DFT results

ScTi3As2 (I4mm) by MS-PBEl => average DOS within approximately ±0.4 eV of the Fermi level 0.779 states/eV per atom